Computed values

C2Ge5Si [P-42m, #111], In atom occupying a Ge lattice site (In_Ge) (next to 4 Ge), 1 in 20 by GFN1-xTB (tight binding) → N(E) within ~0.4 eV of E_F 0.198 states/eV per atom